DFT results

the (112̄0) Al₂Co₂Ge surface (space group P3̄m1, no. 164) (spin-unpolarized) was studied in r²SCAN, where its γ_surf equals 1.80 J/m2.
the (0001) GaFe₃Si₂ surface (space group P6/mmm, no. 191) was studied in r²SCAN, where its γ_surf equals 2.04 J/m2.
Within r²SCAN, the (0001) Ni₇Mo₃Nb₂P₁₁S₂ surface (space group P3m1, no. 156) (spin-unpolarized) is found to have a γ_surf of 0.05 J/m2.
the (1 0 0) TaLi₃Se₄ surface (space group P4̄3m, no. 215) was studied in r²SCAN+rVV10 (remark: may be polar), where its γ_surf equals 0.53 J/m2.